Computed values

Formula; Symmetry; Functional; Depth of the n-type pinning level below the bottom of the conduction band [eV]
Cs2P2Si; No. 72; the study of doping limits (r2SCAN, against HSE06's band edges); 0.00
WTeSe; P-6m2; the study of doping limits (r2SCAN+rVV10, against HSE06's band edges); -1.11